{"formula": "TaC", "sg": "Fm3̄m, No. 225", "case": "vacancy-mediated calcium diffusion, substitutional on the Ta site, paired with V_Ta", "xc": "optB86b-vdW on r²SCAN geometries", "remark": "not checked against measurements; a saddle isn't fully relaxed; activation energies built on it missed their lab check", "activation energy for migration in three dimensions [eV]": 5.55, "peak energy of the highest impurity–vacancy exchange step, measured from the most strongly bound impurity–vacancy pair [eV]": 4.31}